rhombohedral barium monouranate (R-3m) by r2SCAN+rVV10 => density 8.21 g/cm³, energy above competing phases 64 meV/atom, cohesive energy 6.69 eV/atom; vs experiment: BaUO4 (orthorhombic, Pbcm): density = 7.56 g/cm³ (298 K)
hexagonal W<sub>2</sub>SnZrS<sub>6</sub> (P6<sub>3</sub>/m), (0001) surface by r2SCAN meta-GGA => ionization energy 3.7 eV
GaN: GaN with 1 In, 2 N and 1 Si added, and 2 Ga removed, in charge state +1, structure d4c79b by our DFT code (PBEsol) => energy from the start -2.60 eV
molybdenum, (211) surface by DFT (PBE) => work function 4.1 eV; vs experiment: work function = 4.6 eV (bcc, single crystal, (211) face, clean surface, relative to the tip's average work function, probe-hole field emission microscopy)
monoclinic LuLi<sub>3</sub>I<sub>6</sub> (C2) by HSE06 hybrid DFT => computed least direct gap 4.40 eV
orthorhombic Sn<sub>2</sub>Ga<sub>3</sub>Rh<sub>2</sub>Ru<sub>2</sub> (Cmmm) by r2SCAN meta-GGA => density 10.03 g/cm³, energy above competing phases 82 meV/atom, cohesive energy 4.68 eV/atom, states at Fermi level 0.30 per eV per atom
cadmium-doped InSe with a dopant concentration of 10^17.7 cm⁻³, grown at 650 °C and anion share 1 by HSE06 defect energies in mass action => log10 of the holes per cm³ 17.04, log10 of the compensating charge per cm³ 16.19, supersaturation 0.223 eV
monoclinic AlCsSe<sub>2</sub> (C2/c) by a fit to the RPA's screening (on r2SCAN's bands) => inverse range of the screening 1.14 Å⁻¹
rhombohedral RbSbB<sub>2</sub>O<sub>6</sub> (R-3) by r2SCAN meta-GGA => density 4.01 g/cm³, energy above competing phases -2 meV/atom, cohesive energy 5.48 eV/atom
tetragonal In<sub>2</sub>BaTe<sub>4</sub> (P4/nbm) by r2SCAN+rVV10 => net moment 0.0 μB/atom
BiBr2Cl (C2/m) by HSE06+D3 => energy of formation -0.9 eV/atom
system with formula SnHBr<sub>2</sub>(CH<sub>3</sub>) by Quantum ESPRESSO (B86bPBE-XDM) => lattice energy 73.1 kJ/mol, molar volume 86.8 cm³/mol